DFT results

We ran PW6B95-D3(BJ)//ωB97X-D3(BJ) on the association complex formed by Co(CH$_2$CHCH$_2$)(CO)$_3$ and AlH$_3$ in the gas phase before they exchange ligands to yield CoH(CO)$_3$ and AlH$_2$(CH$_2$CHCH$_2$) (multiplicity = 1) (remark: not checked against measurements) and found that its relative enthalpy at 298 K (vs. separated reactants) is -49.3 kJ/mol.